NiAuSi4 (space group P4/mmm), 4.5 GPa
functional: r²SCAN
calculated bandgap: 0.0 eV